First-principles data

compound; symmetry; system; method; result
Ag3CuIn4Te8; P-4, #81; -; r2SCAN+rVV10; "highest phonon frequency 180 cm-1; highest longitudinal phonon frequency at gamma 180 cm-1; mean phonon frequency 106 cm-1; Debye temperature of the mean phonon frequency 203 K; widest phonon gap 0 cm-1; zero point energy 19.7 meV/atom"
ordered Ga0.5Al0.5As0.5P0.5; R3m, #160; n-type conduction; r2SCAN with spin–orbit coupling; "Seebeck coefficient at 300 K (doping 1e+18 per cm³) -490 μV/K; Seebeck coefficient at 300 K (doping 1e+19 per cm³) -295 μV/K; Seebeck coefficient at 300 K (doping 1e+20 per cm³) -121 μV/K; Seebeck coefficient at 300 K (doping 1e+21 per cm³) -44 μV/K"